DFT results

## beta-Si3N4 (P63/m), Al on Si's site next to a vacancy of N, on the N site with 3 Si neighbours at a mean 1.73 Å, net spin 0 μB at charge +2 and 1 μB at charge +1
DD-r2SCAN results
remark: one charge is never the lowest (negative U)
mass-weighted displacement ΔQ between the charge states (+2/+1): 3.92 amu^½ Å
largest displacement of an atom between the charge states (+2/+1): 0.46 Å